DFT results

We ran r²SCAN on cubic TlF3 (Im-3, cubic) and found that its electron effective mass m* is 0.48 m₀.